Calculated properties

| formula | symmetry | theory | remark | heat of formation [eV per atom] |
|---|---|---|---|---|
| ThPbBr6 | P-31c | PBEsol | - | -1.54 |
| Sr3PbTe4 | P4/mmm | r2SCAN | - | -1.66 |
| LaRuIn | P-62m | r²SCAN+SOC | doubtful: it includes the strain energy of another functional's geometry | -0.39 |
| TiNb7Al4C4 | P3m1 | r2SCAN | - | -0.66 |
| ordered Ga0.4Al0.6P | Cm | PBEsol | - | -0.50 |
| Ca2Sb2O2Se3 | C2/m | SevenNet-l3i5 (machine-learned potential) | - | -1.48 |
| Cd2Zn5S5Se2 | R3m | PBEsol+D3(BJ) | doubtful: it includes the strain energy of another functional's geometry | -0.71 |
| HfZr2S2Se4 | Cm | TM | doubtful: it includes the strain energy of another functional's geometry | -1.48 |
| KLi2As | Pmmn | PBEsol | - | -0.58 |
| Li3AlGa2O6 | Cm | MACE-MPA-0 (machine-learned potential) | - | -2.19 |
| Ga3N2P | P3m1 | LDA | doubtful: it includes the strain energy of another functional's geometry | -0.44 |
| Zr3Pd4Sb2As2 | I-42m | SevenNet-0 (machine-learned potential) | - | -0.71 |